Simulation summary

Within HSE06 hybrid DFT, Ga₂AlAs₃ (No. 5) is found to have a mean atomic volume of 23 Å^3/atom.
A neutral As vacancy (site 4 of 4) in InGa4NAs4 (Cm) (30-atom cell, from the pure elements) was studied in PET-OMat-S (machine-learned potential), where its ΔEf equals 2.0 eV.